Calculated properties

With LDA, we obtain for wurtzite AlN with Mg on 8.33% of the cation sites and Hf on 8.33% of the cation sites ((0001) film at -2% biaxial strain, one quasi-random Al40Mg4Hf4N48 cell, single domain) (remark: not checked against measurements) a piezoelectric coefficient e33 of 1.62 C/m2, a piezoelectric coefficient e31 of -0.81 C/m2, a piezoelectric coefficient e15 of -0.50 C/m2 and an e31,eff of a substrate-clamped thin film of -1.39 C/m2.